DFT results

[hybrid DFT (HSE06)] diamond cubic Si (Fd-3m), vacancy of Si, charge +1, spin 1/2, about D2d symmetry, nucleus: Si with 4 Si at 2.35 to 2.37 Å, 5.96 Å from the atom with the most spin, mean of 8 alike (remark: the ground state is unsure; may not be the lowest state of this charge; not fully relaxed; not the lowest state that a search found; rough, as it's sensitive to the k-mesh; the isotropic part lacks core polarization): smallest-magnitude principal value of the ²⁹Si hyperfine tensor = -2.55 MHz, intermediate-magnitude principal value of the ²⁹Si hyperfine tensor = -2.63 MHz, largest-magnitude principal value of the ²⁹Si hyperfine tensor = -5.54 MHz
[RPBE-D3//r2SCAN+rVV10] F(ads) on bare GaAs(110), atomic adsorption, coverage 0.74 per nm² (remark: the same calculation in r2SCAN+rVV10 missed its lab check): energy of adsorption, negative when adsorption is favorable = -3.60 eV, E(adsorbate/surface) − E(surface) − ½E(F2) = -2.62 eV
[DFT (r2SCAN)] wurtzite AlN (P63mc, no. 186), (V(Al)–Zr(Al)) defect complex, in its lowest form at each charge (remark: not checked against measurements): P_min (q = -1, E_F at VBM), lowest principal value of the elastic dipole tensor P_ij (P > 0 for expansion) = -3.4 eV, intermediate principal value of the elastic dipole tensor (positive = expansive) for charge state -1, Fermi level at the VBM = 22.3 eV, largest principal value of the elastic dipole tensor in charge state -1 with the Fermi level at the VBM (positive for lattice expansion) = 23.9 eV
[DFT (r2SCAN)] low-density a-InGaZnO4 model with ρ = 5.53 g·cm⁻³, Zn atom (bonded to 4 O; 2.62 Å from the defect) at interstitial H (charge -1; as H on metal; nearest metals Ga at 1.6 Å, In at 2.5 Å, In at 2.5 Å, Zn at 2.6 Å and Ga at 2.6 Å) (remark: such values missed their lab check; a learned potential made the glass; usually not the lowest form at this charge): ⁶⁷Zn quadrupolar coupling constant C_Q = 36.4 MHz, η (EFG) = 0.13
[rev-vdW-DF2] reaction C6H6* → CHCHCHCHCHCH* on W(110) (remark: this method missed its lab check): activation energy from the adsorbed reactant = 0.97 eV, transition-state energy referenced to the vapour-phase reactant = -1.57 eV
[r2SCAN+rVV10] BCl3 adsorbed on bare Rh(111), coverage 1.01 per nm², intact (remark: at best metastable, as a reacted form is lower in r2SCAN+rVV10): surface deformation energy = 0.22 eV, molecular deformation energy on adsorption = 1.49 eV, interaction energy (E_int) of the distorted fragments, adsorbate and surface = -3.46 eV, non-local dispersion part of the adsorption energy = -0.56 eV, ZPE change on adsorption = -0.01 eV, highest normal-mode wavenumber of the adsorbate in the harmonic approximation = 612 cm⁻¹
[DFT (r2SCAN)] Ga2O3 (amorphous), O atom (bonded to 3 Ga; 2.86 Å from the defect) at interstitial H (charge -1; as H on metal; nearest metals Ga at 1.5 Å, Ga at 2.9 Å, Ga at 2.9 Å, Ga at 3.0 Å and Ga at 3.0 Å) (remark: not checked against measurements; a learned potential made the glass; usually not the lowest form at this charge; includes a lasting rearrangement of the glass; without the cell's charged background, about 0.2 eV higher per unit of positive charge; with the core hole its sign may differ): initial-state chemical shift of the O 1s binding energy from its mean in the defect-free film = -0.22 eV, O 1s binding energy shift in the initial-state approximation, relative to the same atom without the defect = 0.10 eV
[HSE06 on r2SCAN+rVV10 geometries] free-standing (010) slab of monoclinic (P21/c) HfO2 with 6 cation layers, at +1.5% biaxial strain, bare (remark: not checked against measurements; the k-mesh can miss a band edge): EA (bulk band edge, mean of both faces) = 3.30 eV
[DFT (r2SCAN)] near-interface oxygen vacancy in a-SiO2/a-InGaZnO4, 3.3 Å into the amorphous InGaZnO4 from interface 1 (remark: one site in one model; one charge is only metastable; the glass itself may hold the carrier; includes a wider rearrangement of the stack; a lower structure may be missing; the same calculation in HSE06 missed its lab check): (+2/0) charge transition level above the VBM of amorphous InGaZnO4 = 1.96 eV
[RPBE//r2SCAN+rVV10] Ru(0001) whose terrace holds 1.0 F atoms per nm², etch step *Ru + *F → RuF(g) (the Ru is an adatom, and takes F from the terrace), 1.01 nm² cell (remark: not checked against measurements; its electronic state is in doubt; the open-shell product is less sure): ΔE to the separated products = 4.06 eV, energy change on desorption of the gaseous product = 3.95 eV, desorption energy of the gaseous product relative to its most stable adsorbed state found = 5.04 eV
[RPBE//rev-vdW-DF2] CoSi2(110), Co/Si-terminated: C2H6* → 2 CH3* (remark: the reactant is unbound in this method, so this means little): activation energy from the adsorbed reactant = 2.76 eV
[rev-vdW-DF2//r2SCAN+rVV10] otherwise H-covered 4H-SiC(000-1) with bilayer steps, reaction GeH4(g) → GeH3* + H* (dissociative adsorption) at two neighbouring atoms of a step's edge (bare Si and bare Si), 2.62 nm² cell (remark: r2SCAN+rVV10 missed its lab check on barriers; a barrierless path may exist; a spin crossing wasn't calculated; a structure isn't fully relaxed; its electronic state is in doubt): activation energy from the adsorbed state = -0.07 eV, relative energy of the transition state (zero = separated reactants) = -0.32 eV, energetic span of the reaction path (largest rise from any state to a later one) = 0.00 eV
[rev-vdW-DF2] NO on tetragonal WSi2(112) with Si termination (remark: this method missed its lab check on binding energies; the surface itself rearranges): ΔG of adsorption at 200 °C and a pressure of 10 Pa, harmonic adsorbate model = -1.38 eV, ΔG of adsorption at 300 °C and a pressure of 10 Pa, harmonic adsorbate model = -1.12 eV, ΔG of adsorption at 400 °C and a pressure of 10 Pa, harmonic adsorbate model = -0.86 eV
[DFT-PBEsol] Yb-doped tetragonal (P42/nmc) HfO2 with Yb on 12.5% of cation sites and compensating vacancies on 3.12% of O sites, stress-free, one quasi-random Hf28Yb4O62 cell (remark: not checked against measurements; the tetragonal cell is distorted, and is tetragonal only on average): shortest cell edge in the pseudocubic setting = 5.090 Å, b_pc (a_pc ≤ b_pc ≤ c_pc) = 5.099 Å, longest pseudocubic lattice parameter = 5.109 Å
[RPBE//r2SCAN+rVV10] hydroxylated α-cristobalite SiO2(101) with 4.9 single silanols per nm², reaction Ga-O-H* + Hf(NMe2)4 → Ga-O-Hf(NMe2)3* + HNMe2 (next cycle's ligand exchange; following O-H* + GaMe3 → O-GaMe2* + CH4 and then O-GaMe2* + H2O → O-GaMe(OH)* + CH4 and then O-GaMe(OH)* + H2O → O-Ga(OH)2* + CH4; the grafted Ga is bonded to one O and one OH of the surface), 1.63 nm² cell (remark: not checked against measurements): overall reaction energy at the best site found, separated reactants to separated products = -0.75 eV
[transition-state theory on rev-vdW-DF2//r2SCAN+rVV10] bare molybdenum(110), bis(ethylcyclopentadienyl)ruthenium adsorbed on a full inhibitor layer of 3-hexyne (bound by hexyne → C6H9* + ½ H2; 3.3 per nm²), 1.54 nm² cell, gas at 10 Pa (remark: not checked against measurements; with estimated vibrations): log10 of the equilibrium fractional coverage by the intact molecule at 250 °C, ignoring reactions = -8.5
[r2SCAN-D4//ωB97X-D3(BJ)] gas-phase ion-pair formation e⁻ + AlMe2(nBu) → AlMe(nBu)⁺ + CH3⁻ + e⁻ (remark: not checked against measurements): thermochemical threshold at 0 K = 9.10 eV
[rev-vdW-DF2] C adatom on free-standing monolayer 2H-WSe2 (remark: the same atoms are lower as another defect; not checked against measurements): formation energy when neutral (from graphite) = 5.96 eV
[RPBE//rev-vdW-DF2] *NH2 + *O → *NH + *OH on MoSi2(10-11) (hexagonal, Si-terminated) (remark: not checked against measurements): ΔE_r (each adsorbed species calculated separately) = 0.55 eV
[r2SCAN on HSE06 geometries] β-Si3N4, N(i) center, charge +2, spin 1/2, about Cs symmetry, nucleus: N with 3 Si at 1.67 to 1.74 Å, 2.57 Å from the atom with the most spin (remark: in a test radical the isotropic part was over 25% off the all-electron value): a_iso(¹⁴N) = 12.3 MHz, nitrogen-14 anisotropic hyperfine parameter (A∥ − a)/2 = 4.65 MHz
[ωB97M-V without VV10//ωB97X-D3(BJ)] gaseous PH2(vinyl), name: vinylphosphine: permanent electric dipole moment = 1.01 D
[r2SCAN+rVV10//rev-vdW-DF2] bond cleavage in CH3OH* yielding CH3* and OH* on the Sc/Si-terminated (010) facet of ScSi (axes chosen so that c < a < b) (remark: the same calculation in rev-vdW-DF2 missed its lab check; the program warned about an electronic state): activation energy from the adsorbed reactant = 0.83 eV
[scalar-relativistic r2SCAN] an isolated pair of neutral Ca and Ga atoms, lowest electronic state found: E_HOMO at R = 1.1 Å = -2.90 eV, E_HOMO at R = 1.2 Å = -2.85 eV, E_HOMO at R = 1.3 Å = -2.79 eV, E_HOMO at R = 1.4 Å = -2.71 eV, E_HOMO at R = 1.5 Å = -2.62 eV, E_HOMO at R = 1.6 Å = -2.52 eV
[RPBE] SiO2 on biaxially strained Si0.75Ge0.25(001) (in-plane lattice constant of Si), Si dangling bond (backed by two Si and one Ge, a centre of the Pb family) near the interface, 0.9 Å into the Si0.75Ge0.25 from interface 1, total charge 0, reaction: Si• + HF → Si-F + H (remark: one path at one site in one model; the released atom ends up bonded, not free; not checked against measurements): barrier for the forward reaction = 1.37 eV
[LAK + Landauer transport] Σ21 (541)[-111] symmetric tilt grain boundary in rock-salt TiN (remark: the same calculation in r2SCAN missed its lab check on pure metals' clean boundaries): RA product = 0.797 fΩ m², electron reflection coefficient R (mean) = 50.3 %, Landauer–Büttiker conductance per unit area = 0.6312 ×10¹⁵ S/m²
[DFT (r2SCAN)] amorphous gallium zinc oxide with an atomic Ga:Zn ratio of 1:5, Zn atom (with a share of the trapped electrons; neighbours O at 2.00, 2.00 and 2.18 Å; nearest metal Zn at 2.41 Å; 2.6 Å from the defect) at interstitial H (charge -1; as a hydroxyl; nearest metals Zn at 2.5 Å, Zn at 2.5 Å, Zn at 2.6 Å, Zn at 2.6 Å and Zn at 3.1 Å) (remark: a learned potential made the glass; metals trap two of the electrons, and in HSE06 such forms are almost never as stable as charge +1; includes a lasting rearrangement of the glass): change in s-orbital occupation in the atomic sphere relative to the same atom in the defect-free structure = 0.08
[B3LYP-D4/C-PCM] second intermediate state on the reaction path for Y–O bond rupture by H3PO4 in water-solvated Y(OH)2(H2O)-OY(OH)2(H2O) (cluster model for Y2O3), 3 further explicit waters, etchant at 1 mol/L, a path on which the metal first binds the new group; at this point: with the bond whole and a new group other than water on the metal: Y-O bond distance (bond to the leaving group) = 2.266 Å
[HSE06 + Boltzmann transport with a constant mean free path] Rh3Pb2S2 (R-3m), r2SCAN structure (remark: the same calculation in r2SCAN missed its lab check): apparent carrier density 1/(e·abs(⟨R_H⟩)) at 295 K = 3.02 ×10²² cm⁻³, 295 K Hall mobility per nm of MFP = 0.818 cm² V⁻¹ s⁻¹
[DFT (r2SCAN)] self-trapped holes (a peroxide at charge +2) in amorphous In-Ga-Zn oxide (In:Ga:Zn = 2:1:1), on atoms within a few Å of an O site at the top of the valence band, originally bonded to Ga at 1.88 Å, Zn at 1.88 Å, Zn at 1.91 Å, Fermi level at the conduction band minimum, against the perfect film (remark: a learned potential made the glass; not checked against measurements, and a related check on crystals missed; one site in one model; the holes would rather be in the valence band): energy of formation for charge state +2 = 2.87 eV
[r2SCAN+rVV10] Cl on S's site with added H near the interface of amorphous HfO2 on monolayer MoS2, 1.3 Å into the monolayer MoS2 from interface 1 (remark: one site in one model; the same calculation in HSE06 missed its lab check): CTL (+2/+1) referenced to the VBM of single-layer MoS2 = 1.35 eV, CTL (+1/0) referenced to the VBM of single-layer MoS2 = 1.69 eV
[hybrid DFT (HSE06)] Al,Ti-codoped t-Hf0.5Zr0.5O2 (P42/nmc) with 12.5% Al and 6.25% Ti on the cation sublattice and 3.12% of O sites vacant for charge compensation, stress-free, one quasi-random Hf13Zr13Al4Ti2O62 cell (remark: not checked against measurements; the tetragonal cell is distorted, and is tetragonal only on average): shortest cell edge in the pseudocubic setting = 5.035 Å, b_pc (a_pc ≤ b_pc ≤ c_pc) = 5.045 Å, longest pseudocubic lattice parameter = 5.228 Å
[ωB97M-V without VV10//ωB97X-D3(BJ)] gaseous Ru(CNMe), name: (methyl isocyanide)ruthenium (remark: not checked against measurements): mean static electronic polarizability volume α′ = 12.7 Å³